Simulation summary

We ran ωB97M-V/C-PCM//B3LYP-D4 on the hydrolysis of the Si-Si bond in SiH(SiH<sub>3</sub>)<sub>2</sub>-SiH<sub>3</sub> (a cluster model of silicon) in aqueous solution (microsolvated by 6 additional waters, in pure water, associative channel) (remark: this method missed its lab check; in ωB97M-V/SMD it lies below a neighboring minimum, so is no barrier from that side) and found that its Gibbs energy change at 25 °C on going from the separated reactants to transition state 1 (Si-O formation accompanied by 2 H transfers) is 117.8 kJ mol⁻¹.

When the aqueous cleavage of the Ge-O bond of Ge(GeH3)3-OH (a cluster model of germanium) by OH⁻ (3 further explicit waters, etchant at 1 mol/L, associative path) is calculated with LC-ωPBE-D3(BJ)/SMD//B3LYP-D4 (remark: this method missed its lab check; no saddle was found, so a constrained structure stands in for it), the Gibbs free energy change at 25 °C from the separated reactants to transition state 1 (Ge-O bond-forming step) is 40.4 kJ mol⁻¹.

When the aqueous cleavage of the Si-H bond of Si(OH)3-H by acid hydrolysis with H3O⁺ (3 further explicit waters, etchant at 1 mol/L, associative path) is calculated with LC-ωPBE-D3(BJ)/SMD//B3LYP-D4 (remark: this method missed its lab check; in ωB97M-V/SMD it lies below a neighboring minimum, so is no barrier from that side; probably too high, as the hydronium must stay beside the bond), the activation free energy ΔG‡ from the isolated reactants to TS1 at 25 °C (H transfer with formation of the Si-O bond) is 66.2 kJ mol⁻¹.

When the aqueous cleavage of the Si-O bond of Si(CH3)(OH)2-OH (a cluster model of a low-k organosilicate) by water (3 further explicit waters, in pure water, associative path) is calculated with ωB97M-V/C-PCM//B3LYP-D4 (remark: this method missed its lab check; in ωB97M-V/SMD it lies below a neighboring minimum, so is no barrier from that side), the Gibbs energy change at 25 °C on going from the separated reactants to transition state 1 (Si-O formation accompanied by 2 H transfers) is 118.7 kJ mol⁻¹ and the Gibbs free energy of TS2 (Si–O bond cleavage with 2 H transfers) relative to the separated reactants at 25 °C is 118.7 kJ mol⁻¹.